Simulation summary

amorphous InGaZnO4 (cooled at 270 K/ps), Ga atom (bonded to 5 O; to 4 O without the defect; 3.57 Å from the defect) at interstitial H (charge -1; as a hydroxyl; nearest metals Zn at 2.4 Å, Ga at 2.4 Å, Ga at 2.8 Å, Ga at 3.4 Å and Ga at 3.6 Å); r²SCAN (remark: not checked against measurements; a learned potential made the glass; metals trap two of the electrons, and in HSE06 such forms are almost never as stable as charge +1; includes a lasting rearrangement of the glass; without the cell's charged background, about 0.2 eV higher per unit of positive charge; with the core hole its sign may differ); Ga 1s binding energy shift in the initial-state approximation, relative to the Ga mean in the pristine film -0.30 eV; Ga 1s BE shift (initial state only, same atom, defective minus pristine) -0.45 eV
non-crystalline In-Ga oxide of metal composition In:Ga = 1:5, Ga atom (bonded to 4 O; 3.39 Å from the defect) at interstitial H (charge -1; as H on metal; nearest metals Ga at 1.5 Å, Ga at 2.8 Å, Ga at 3.1 Å, Ga at 3.3 Å and In at 3.4 Å); HSE06 on r2SCAN geometries (remark: such values missed their lab check; a learned potential made the glass; usually not the lowest form at this charge); quadrupole interaction constant C_Q of the ⁷¹Ga nucleus 4.6 MHz